Simulation summary

According to PBE, HfOsGe in Pnma, #62 has a calculated energy band gap of 0.00 eV.

According to PBEsol, harmonic, K2SrWO5 in P4/nmm has a lowest zone-centre optic phonon wavenumber calculated with PBEsol (negative when imaginary) of -25 cm⁻¹, a PBEsol maximum zone-center phonon frequency without the nonanalytic term of 867 cm⁻¹, a lowest phonon frequency at cell-doubling q-points (PBEsol, negative if imaginary) of -72 cm⁻¹, a largest imaginary phonon frequency from PBEsol (shown as negative, 0 if none) of -72 cm⁻¹ and a maximum lattice vibrational frequency at the PBEsol level of 889 cm⁻¹.

According to r2SCAN, La$_{3}$Zn$_{11}$ in Immm, #71 has a volume of 19.3 A^3/atom.

At the diffusion Monte Carlo on cohesion (with LDA's fixed nodes, against r2SCAN+rVV10) level, zirconium diiodide in R3m, #160 shows a cohesive energy correction ΔE$_{coh}$ from diffusion quantum Monte Carlo of -0.01 eV per atom.